Computed values

Q: What does DFT-r2SCAN give for an H atom (of a hydroxyl; nearest O at 0.971 and 2.10 Å; its O has Zn at 2.03 Å (which has 5 O), Zn at 2.05 Å (4 O), Zn at 2.18 Å (6 O)) at interstitial H (charge -1; as a hydroxyl; nearest metals Zn at 2.4 Å, Zn at 2.5 Å, Zn at 2.5 Å, Zn at 2.6 Å and In at 3.0 Å) in amorphous indium-zinc oxide (2:1 In:Zn) (remark: such values missed their lab check, which had only other elements; a learned potential made the glass; it may ionize in a larger cell; metals trap two of the electrons, and in HSE06 such forms are almost never as stable as charge +1)?
A: The quadrupole coupling C_Q of ²H is 0.279 MHz and the field-gradient asymmetry η is 0.06.

Q: What does ωB97M-V/SMD//B3LYP-D4 give for the attack of NH3(aq) that breaks the Si–N bond of Si(OH)3-NH2 (a cluster representing silicon nitride) (plus 3 explicit H2O, etchant conc. 1 M, proceeding associatively) (remark: this method missed its lab check; ωB97M-V's Si-N barriers are far below those from measured etch rates)?
A: The gas-phase electronic part of the Gibbs energy barrier at 25 °C is -9.9 kJ/mol, the continuum solvation part of the Gibbs energy barrier at 25 °C is -11.2 kJ/mol, the zero-point part of the Gibbs energy barrier at 25 °C is 17.9 kJ/mol, the thermal enthalpy part of the Gibbs energy barrier at 25 °C is -3.4 kJ/mol and the entropic (-TΔS) part of the Gibbs energy barrier at 25 °C is 57.4 kJ/mol.

Task: estimate the optB88-vdW//rev-vdW-DF2 result for *H2O → *OH + *H on (CH3)3CN*-precovered Mo(321), 3.0 (CH3)3CN* nm⁻² (1.67 nm² surface supercell) (remark: the same calculation in rev-vdW-DF2 missed its lab check on clean surfaces' barriers; the layer has a lower arrangement that the search missed; counts from the reactant's rearranged layer; the top may be too high, as its layer is in a higher form than the reactant's; the search may have missed a lower arrangement of the layer; any barrier to entering the layer is left out).
Answer: energy of the transition state relative to the gas-phase reactant -0.38 eV

Task: estimate the HSE06-D3(BJ)//r2SCAN+rVV10 result for the reaction O-GaEt(OH)* + H2O → O-Ga(OH)2* + C2H6 (co-reactant's ligand exchange; following O-H* + GaEt3 → O-GaEt2* + C2H6 and then O-GaEt2* + H2O → O-GaEt(OH)* + C2H6; the grafted Ga is bonded to one O and one OH of the surface) on α-cristobalite SiO2(101) slab with 4.9 single Si–OH groups per square nanometer of surface (1.63 nm² surface cell) (remark: not checked against measurements).
Answer: reaction energy (from the separated reactants to the separated products) -0.01 eV, reaction energy (from the separated reactants to the separated products, at the best site found) -0.52 eV, reaction energy (from the separated reactants to the adsorbed products, before desorption) -0.33 eV and desorption energy of the gaseous product 0.32 eV

Task: estimate the DFT-r2SCAN result for a free-standing 0.5 nm thick (100) film of gold dialuminide (No. 225) (3-atomic-layer slab with two Al-terminated surfaces) (remark: not checked against measurements).
Answer: excess energy over the bulk crystal (0 K, surplus atoms referred to Al metal) 0.716 eV/atom and excess energy per nominal surface area (0 K, surplus atoms referred to Al metal) 1.59 J/m²

Task: estimate the r2SCAN+rVV10 result for GaN:Li,Ti (4.17 and 8.33 cat%, respectively), layered hexagonal structure with the layers fixed flat (stress-free, Ga42Ti4Li2N48 SQS supercell, one configuration).
Answer: effective coordination number of N 3.7 and mean bond length of N 1.954 Å

Task: estimate the r2SCAN on HSE06 geometries result for Zr on Al's site next to a vacancy of Al in wurtzite AlN (P63mc) (charge +1, spin 3/2, about Cs symmetry, nucleus: N with 3 Al at 1.89 to 1.94 Å and 1 Zr at 2.93 Å, 3.55 Å from the atom with the most spin) (remark: the ground state is unsure; in a test radical the isotropic part was over 25% off the all-electron value).
Answer: isotropic ¹⁴N hyperfine coupling a 16.7 MHz and axial ¹⁴N hyperfine coupling b (A∥ = a + 2b) 11.8 MHz

Q: What does DD-PBE0 on HSE06 geometries give for the nitrogen-vacancy (NV) center (N_C–V_C) in cubic diamond (carbon) (charge 0, spin 1/2, about Cs symmetry, nucleus: C with 3 C at 1.49 to 1.51 Å, with the most spin, mean of 2 alike) (remark: may be spin-contaminated)?
A: The isotropic ¹³C hyperfine coupling a is 206 MHz, the axial ¹³C hyperfine coupling b (A∥ = a + 2b) is 64.5 MHz and the net spin on the atom (in its Voronoi cell) is 0.609 electrons.

Task: estimate the DFT-HSE06 result for the Li-Sn pair (Li_Zn–Sn_Ga) in indium gallium zinc oxide (No. 10) (Ga and Zn ordered in rows, charge +1, spin 1/2, about C1 symmetry, nucleus: In with 6 O at 2.15 to 2.24 Å, 4.61 Å from the atom with the most spin) (remark: the isotropic part lacks core polarization).
Answer: principal ¹¹⁵In hyperfine value (smallest in size) -17.4 MHz, principal ¹¹⁵In hyperfine value (middle in size) -18.8 MHz and principal ¹¹⁵In hyperfine value (largest in size) -19.0 MHz

Q: What does RPBE on r2SCAN geometries give for the recoil ejection of N from the surface of N-modified Cu(111) (4.6 N nm⁻² added to the bare surface) (momentum imparted along the outward normal to N lying 0.03 Å below the uppermost atom and held to the surface by 4 N-Cu bonds, 0.66 nm² surface cell at 0 K) (remark: the same calculation in r2SCAN missed its lab check on differences between elements' cohesive energies)?
A: The frozen-atom removal energy (to take neutral N far away with every atom frozen) is 4.35 eV.

Q: What does r2SCAN+rVV10 give for a free-standing (111) film of 5 cation layers cut from polar orthorhombic (Pca21) Hf0.5Zr0.5O2 (polar axis c, Hf and Zr in alternate planes, with 2 × (OH⁻ added on the positive face and H⁺ added on the negative face) per 45 Å² cell) (remark: not checked against measurements; sensitive to the arrangement of H)?
A: The vacuum level at the polarization's positive face minus that at its negative face is 0.05 eV.

Q: What does DFT-r2SCAN give for Bi on Ge's site at the 90° Shockley partial in Ge (Fd-3m) (Burgers vector 1/6⟨112⟩, line along ⟨110⟩, glide plane (111), core structure: glide set, with the double-period reconstruction, one defect per 16.1 Å of line) (remark: this method missed its lab check in Si)?
A: The binding energy to the dislocation (positive if they attract, Fermi level 0.02 eV above the valence band) is 0.39 eV and the binding energy to the dislocation (positive if they attract, Fermi level 0.24 eV above the valence band) is 0.39 eV.